First-principles data

Task: estimate the SevenNet-l3i5 (machine-learned potential) result for Cs₃K₂AgSb₂ (R-3m, no. 166).
Answer: lowest zone-centre optic mode frequency (negative when imaginary) 15.72 cm⁻¹